Computed values

| compound | symmetry | functional | result |
|---|---|---|---|
| SrAu$_2$BiSb | P2$_1$/m | r²SCAN+rVV10 | nearest neighbours (Au–Sb) 2.64 Å; nearest neighbours (Au–Bi) 2.94 Å; nearest neighbours (Sr–Au) 3.22 Å |
| CrTi$_3$(PO$_4$)$_6$ | R3 | r²SCAN | nearest neighbours (P–O) 1.51 Å; nearest neighbours (Cr–O) 1.78 Å; nearest neighbours (Ti–O) 1.89 Å |